First-principles data

Zn-Ti co-doped wurtzite AlN with 8.33% Zn and 8.33% Ti on the cation sites ((0001) layer biaxially strained by -2%, one Al40Zn4Ti4N48 quasirandom cell, no configurational averaging) was studied in r2SCAN+rVV10, where its mean Born effective charge of N (perpendicular to c) equals -2.59 e and its mean Born effective charge of N (along c) equals -2.78 e. Within optB88-vdW//rev-vdW-DF2, the reaction NbI5* + SiCl3* → NbI4* + SiCl3I* on Si-terminated NbSi2(10-12) (remark: the same calculation in rev-vdW-DF2 missed its lab check; further bonds break past the saddle) is found to have an activation barrier from the separately adsorbed reactants of 0.55 eV. The reaction O-H* + Hf(NMe2)4 → O-Hf(NMe2)3* + HNMe2 (Hf(NMe2)4 = tetrakis(dimethylamido)hafnium) at a full inhibitor layer of butylphosphonic acid (bound by BuPO3H2 + OH* → PC4H10O3* + H2O; 4.5 per nm²) on hydroxylated m-ZrO2(-111), bridging OH coverage 4.5 nm⁻² (supercell area 1.33 nm², p_gas = 10 Pa) was studied in transition-state theory on rev-vdW-DF2//r2SCAN+rVV10 (remark: not checked against measurements; from a constrained structure, not a true saddle; the final products' energy is unknown; the reference layer relaxed to a lower form; with estimated vibrations), where its log10 of the net rate per site in s⁻¹, ignoring competing reactions (150 °C) equals -137.4, its log10 of the net rate per site in s⁻¹, ignoring competing reactions (250 °C) equals -112.7 and its log10 of the net rate per site in s⁻¹, ignoring competing reactions (350 °C) equals -95.9. the gas-phase ligand exchange Ni(CH2CHCH2)2 + Al(CH3)3 → Ni(CH2CHCH2)(CH3) + Al(CH2CHCH2)(CH3)2 was studied in PBE0-D3(BJ)//ωB97X-D3(BJ) (remark: not checked against measurements), where its reaction enthalpy at 298 K equals 137.4 kJ/mol. Within PBEsol ΔSCF on r2SCAN+rVV10 geometries, a C atom (bonded to N and 2 C, and to Ir of the surface; one of 2 alike) of intact adsorbed benzotriazole on uncovered (111) face of iridium (θ = 0.98 nm⁻²) (remark: not checked against measurements) is found to have a core-level C 1s binding-energy shift (relative to C bonded to N and 2 C in gaseous benzotriazole, 1.38, 1.40 and 1.41 Å from its heavy neighbours, after adding the adsorbate-free surface's work function) of -0.20 eV. loss of one Br atom from adsorbed Al(CH3)BrCl to the surface, forming Al(CH3)Cl* and Br*, on Al-terminated Al3Ta(110) was studied in rev-vdW-DF2 (remark: this method puts whole depositions too far uphill), where its reaction energy (each species adsorbed separately) equals 0.39 eV. Al-doped m-HfO2 (P21/c), 6.25 cat% Al, with 1.56% compensating O vacancies (epitaxially strained to the (111) plane of the polar phase at +2% biaxial strain, in its own lowest-energy orientation, single Hf30Al2O63 SQS) was studied in r2SCAN+rVV10, where its effective coordination number of Al equals 5.4, its mean bond length of Al equals 1.947 Å, its effective coordination number of Hf equals 6.6, its mean bond length of Hf equals 2.117 Å, its effective coordination number of O equals 3.3 and its mean bond length of O equals 2.104 Å. Within PBEsol (partly with r2SCAN force constants) + T-matrix, Sb on In's site in ZnInGaO4 (R3m) (ordered model, charge +2) (remark: not checked against measurements; the defect's scattering is probably a little low; a weak resonance can come from the cell's size; the real, disordered material conducts heat much less well) is found to have a resonant phonon-scattering frequency of 2.4 THz. An O atom (bonded to 1 In and 2 Zn; to 1 In and 3 Zn without the defect; 3.83 Å from the defect) at interstitial H (charge +1; as a hydroxyl; nearest metals In at 2.3 Å, Zn at 2.5 Å, In at 2.6 Å, Zn at 3.0 Å and In at 3.1 Å) in a-InGaZnO (In:Ga:Zn = 2:1:3) was studied in r²SCAN (remark: such values missed their lab check; a learned potential made the glass), where its quadrupole coupling C_Q of ¹⁷O equals 4.08 MHz and its field-gradient asymmetry η equals 0.21. Interstitial zinc in cubic Y2O3 was studied in DD-RSH-CAM, where its distance from the Zn atom to its nearest neighbour, O (charge +2) equals 1.90 Å, its distance from the Zn atom to its nearest neighbour, O (charge 0) equals 2.13 Å and its distance from the Zn atom to its nearest neighbour, O (charge -1) equals 1.98 Å. Within CCSD(T)//ωB97X-D3(BJ), the gas-phase ion-pair formation e⁻ + SiH3(iPr) → SiH2(iPr)⁺ + H⁻ + e⁻ (remark: not checked against measurements) is found to have a thermochemical threshold energy at 0 K of 10.19 eV. Within HSE06 on r2SCAN+rVV10 geometries, polar orthorhombic Hf0.5Zr0.5O2 (space group Pca2_1) with 12.5% of the cations replaced by Sc and 12.5% by Ta (0 GPa, one Hf12Zr12Sc4Ta4O64 quasirandom supercell, spatially uniform +P to −P switching, tetragonal pathway) is found to have a computed band gap (at the transition state) of 5.4 eV.